Crystal, Symmetry, Functional, Result
Tl₂AgScF₆, "Fm-3m, cubic", r2SCAN, Sc 3d orbital occupancy per atom 1.0; occupied Sc 3d band center relative to the valence band maximum -4.77 eV; F 2p orbital occupancy per atom 5.6; occupied F 2p band center relative to the valence band maximum -3.93 eV
Fe₃GaGe₂, "P6/mmm, hexagonal", r2SCAN, Fe 3d orbital occupancy per atom 6.8; DOS-weighted average of E − EF over occupied Fe 3d states -2.73 eV; Ga 4s orbital occupancy per atom 1.4; DOS-weighted average of E − EF over occupied Ga 4s states -6.67 eV; Ga 4p orbital occupancy per atom 2.1; DOS-weighted average of E − EF over occupied Ga 4p states -3.30 eV
Mn₄Ir₂GaSi, "P-4m2, tetragonal", r2SCAN, Mn 3d orbital occupancy per atom 5.6; DOS-weighted average of E − EF over occupied Mn 3d states -3.23 eV; Ir 5d orbital occupancy per atom 8.1; DOS-weighted average of E − EF over occupied Ir 5d states -3.57 eV; Ga 4s orbital occupancy per atom 1.3; DOS-weighted average of E − EF over occupied Ga 4s states -7.83 eV
Zr₃Ni₁₂Ga, "P4/mmm, tetragonal", r2SCAN, Zr 4d orbital occupancy per atom 3.3; DOS-weighted average of E − EF over occupied Zr 4d states -3.20 eV; Ni 3d orbital occupancy per atom 8.9; DOS-weighted average of E − EF over occupied Ni 3d states -2.01 eV; Ga 4s orbital occupancy per atom 1.3; DOS-weighted average of E − EF over occupied Ga 4s states -7.47 eV
AgCu₄F₇, "Imm2, orthorhombic", r2SCAN+U, Ag 4d orbital occupancy per atom 9.9; occupied Ag 4d band center relative to the valence band maximum -2.49 eV; Cu 3d orbital occupancy per atom 9.4; occupied Cu 3d band center relative to the valence band maximum -3.18 eV; F 2p orbital occupancy per atom 5.7; occupied F 2p band center relative to the valence band maximum -4.99 eV
RbAgZrCl₆, "P-31c, trigonal", r2SCAN+rVV10, Rb 4p orbital occupancy per atom 6.0; occupied Rb 4p band center relative to the valence band maximum -9.44 eV; Ag 4d orbital occupancy per atom 9.9; occupied Ag 4d band center relative to the valence band maximum -1.34 eV; Zr 4d orbital occupancy per atom 2.3; Cl 3p orbital occupancy per atom 5.5
Ca₂Ag₅Zn₂Al, "P4/mbm, tetragonal", r2SCAN, Ag 4d orbital occupancy per atom 9.8; DOS-weighted average of E − EF over occupied Ag 4d states -5.22 eV; Zn 3d orbital occupancy per atom 10; DOS-weighted average of E − EF over occupied Zn 3d states -7.77 eV; Al 3p orbital occupancy per atom 2.8; DOS-weighted average of E − EF over occupied Al 3p states -2.87 eV
copper(I) dicyanamide, "Cmcm, orthorhombic", r2SCAN+rVV10, Cu 3d orbital occupancy per atom 9.6; occupied Cu 3d band center relative to the valence band maximum -1.12 eV; C 2p orbital occupancy per atom 1.9; occupied C 2p band center relative to the valence band maximum -5.29 eV; N 2p orbital occupancy per atom 3.5; occupied N 2p band center relative to the valence band maximum -4.67 eV
Ta₂S₃, "P6₃22, hexagonal", r2SCAN, Ta 5d orbital occupancy per atom 4.0; S 3p orbital occupancy per atom 4.4; occupied S 3p band center relative to the valence band maximum -5.05 eV
Y₃MgAgAu₂In₂, "Amm2, orthorhombic", r2SCAN, Y 4d orbital occupancy per atom 2.1; DOS-weighted average of E − EF over occupied Y 4d states -2.21 eV; Ag 4d orbital occupancy per atom 9.7; DOS-weighted average of E − EF over occupied Ag 4d states -5.51 eV; Au 5d orbital occupancy per atom 9.5; DOS-weighted average of E − EF over occupied Au 5d states -5.09 eV
Rh2ZnSn, P4/mmm, r2SCAN, Rh 4d orbital occupancy per atom 8.6; DOS-weighted average of E − EF over occupied Rh 4d states -2.63 eV; Zn 3d orbital occupancy per atom 10; DOS-weighted average of E − EF over occupied Zn 3d states -7.38 eV; Sn 5s orbital occupancy per atom 1.3; DOS-weighted average of E − EF over occupied Sn 5s states -8.92 eV
CaTi₂Rh₃, "P4/mmm, tetragonal", r2SCAN, Ti 3d orbital occupancy per atom 2.7; DOS-weighted average of E − EF over occupied Ti 3d states -2.92 eV; Rh 4d orbital occupancy per atom 8.4; DOS-weighted average of E − EF over occupied Rh 4d states -3.05 eV
ferrielectric CIPS, -, r2SCAN+rVV10, S 3p orbital occupancy per atom 4.5; occupied S 3p band center relative to the valence band maximum -2.87 eV
RuRhZnSb, "F-43m, cubic", r2SCAN, Sb 5s orbital occupancy per atom 1.5; DOS-weighted average of E − EF over occupied Sb 5s states -11.34 eV; Sb 5p orbital occupancy per atom 3.3; DOS-weighted average of E − EF over occupied Sb 5p states -5.60 eV
FeNi3Ge, C2/c, r2SCAN, Ge 4p orbital occupancy per atom 3.3; DOS-weighted average of E − EF over occupied Ge 4p states -4.94 eV
La₂IrPt₃Sn₄, "P-4m2, tetragonal", r2SCAN, Pt 5d orbital occupancy per atom 9.0; DOS-weighted average of E − EF over occupied Pt 5d states -3.73 eV; Sn 5s orbital occupancy per atom 1.4; DOS-weighted average of E − EF over occupied Sn 5s states -8.11 eV; Sn 5p orbital occupancy per atom 2.7; DOS-weighted average of E − EF over occupied Sn 5p states -3.55 eV
Rb₂SrPbSb₂, "Ibam, orthorhombic", r2SCAN+rVV10, Rb 4p orbital occupancy per atom 6.0; occupied Rb 4p band center relative to the valence band maximum -12.71 eV; Pb 6s orbital occupancy per atom 1.9; occupied Pb 6s band center relative to the valence band maximum -8.27 eV; Pb 6p orbital occupancy per atom 2.2; Sb 5s orbital occupancy per atom 1.8
CsGaH₃, "P-1, triclinic", r2SCAN, H 1s orbital occupancy per atom 1.2; occupied H 1s band center relative to the valence band maximum -2.62 eV
Fe2Ni3Rh4, C2/m, r2SCAN, Fe 3d orbital occupancy per atom 6.5; DOS-weighted average of E − EF over occupied Fe 3d states -3.40 eV; Ni 3d orbital occupancy per atom 8.7; DOS-weighted average of E − EF over occupied Ni 3d states -2.13 eV; Rh 4d orbital occupancy per atom 8.3; DOS-weighted average of E − EF over occupied Rh 4d states -2.90 eV
BaAu₂SnGe, "P4/nmm, tetragonal", r2SCAN, Ba 5p orbital occupancy per atom 6.0; DOS-weighted average of E − EF over occupied Ba 5p states -13.54 eV; Au 5d orbital occupancy per atom 9.6; DOS-weighted average of E − EF over occupied Au 5d states -4.86 eV; Sn 5s orbital occupancy per atom 1.7; DOS-weighted average of E − EF over occupied Sn 5s states -7.32 eV
PtGeSe₃, "C2/m, monoclinic", r2SCAN+rVV10, Pt 5d orbital occupancy per atom 8.8; occupied Pt 5d band center relative to the valence band maximum -2.56 eV; Ge 4s orbital occupancy per atom 1.3; occupied Ge 4s band center relative to the valence band maximum -9.79 eV; Ge 4p orbital occupancy per atom 2.3; Se 4p orbital occupancy per atom 4.3
Ba₆EuCl₂F₁₂, "P-6, hexagonal", r2SCAN, Ba 5p orbital occupancy per atom 5.9; occupied Ba 5p band center relative to the valence band maximum -14.44 eV; Eu 5d orbital occupancy per atom 0.6; occupied Eu 5d band center relative to the valence band maximum -7.31 eV; Eu 4f orbital occupancy per atom 7.0; occupied Eu 4f band center relative to the valence band maximum -0.05 eV
Mg₂Au₃, "Fdd2, orthorhombic", r2SCAN, Au 5d orbital occupancy per atom 9.8; DOS-weighted average of E − EF over occupied Au 5d states -4.88 eV
ZrVP, Pnma, r2SCAN, Zr 4d orbital occupancy per atom 3.3; DOS-weighted average of E − EF over occupied Zr 4d states -2.71 eV; V 3d orbital occupancy per atom 4.0; DOS-weighted average of E − EF over occupied V 3d states -1.89 eV; P 3p orbital occupancy per atom 3.7; DOS-weighted average of E − EF over occupied P 3p states -4.71 eV
Ba₂ZnGe₃, "Fmmm, orthorhombic", r2SCAN, Ba 5p orbital occupancy per atom 6.0; DOS-weighted average of E − EF over occupied Ba 5p states -13.90 eV; Zn 3d orbital occupancy per atom 10; DOS-weighted average of E − EF over occupied Zn 3d states -7.87 eV; Ge 4s orbital occupancy per atom 1.5; DOS-weighted average of E − EF over occupied Ge 4s states -8.82 eV
C₂H₁₀AlB₅N₂O₁₀, "Pc, monoclinic", r2SCAN+rVV10, N 2p orbital occupancy per atom 3.9; occupied N 2p band center relative to the valence band maximum -6.56 eV; H 1s orbital occupancy per atom 0.6; occupied H 1s band center relative to the valence band maximum -5.72 eV; Al 3p orbital occupancy per atom 0.7; occupied Al 3p band center relative to the valence band maximum -3.71 eV
ordered NiSn₀.₅Ge₀.₅, "Pbcm, orthorhombic", r2SCAN, Ge 4s orbital occupancy per atom 1.5; DOS-weighted average of E − EF over occupied Ge 4s states -9.01 eV; Ge 4p orbital occupancy per atom 2.9; DOS-weighted average of E − EF over occupied Ge 4p states -3.81 eV
Sc4ZrN4, I4/m, r2SCAN, Sc 3d orbital occupancy per atom 1.6; DOS-weighted average of E − EF over occupied Sc 3d states -3.26 eV; Zr 4d orbital occupancy per atom 2.5; DOS-weighted average of E − EF over occupied Zr 4d states -2.95 eV; N 2p orbital occupancy per atom 4.2; DOS-weighted average of E − EF over occupied N 2p states -4.19 eV
YFeGe₃, "I4mm, tetragonal", r2SCAN, Y 4d orbital occupancy per atom 2.1; DOS-weighted average of E − EF over occupied Y 4d states -3.01 eV; Fe 3d orbital occupancy per atom 7.1; DOS-weighted average of E − EF over occupied Fe 3d states -1.82 eV; Ge 4s orbital occupancy per atom 1.4; DOS-weighted average of E − EF over occupied Ge 4s states -8.66 eV
Mg₇Ag₂Ga, "P3m1, trigonal", r2SCAN, Ag 4d orbital occupancy per atom 9.9; DOS-weighted average of E − EF over occupied Ag 4d states -5.44 eV; Ga 4s orbital occupancy per atom 1.7; DOS-weighted average of E − EF over occupied Ga 4s states -6.44 eV; Ga 4p orbital occupancy per atom 3.9; DOS-weighted average of E − EF over occupied Ga 4p states -2.35 eV
Ac2CuRuO6, I4/m, r2SCAN+U, Ru 4d orbital occupancy per atom 5.8; DOS-weighted average of E − EF over occupied Ru 4d states -4.38 eV; O 2p orbital occupancy per atom 4.8; DOS-weighted average of E − EF over occupied O 2p states -4.32 eV
Tl2CeCu2Se4, C2/m, r2SCAN+rVV10, Cu 3d orbital occupancy per atom 9.7; occupied Cu 3d band center relative to the valence band maximum -2.17 eV; Se 4p orbital occupancy per atom 4.6; occupied Se 4p band center relative to the valence band maximum -2.88 eV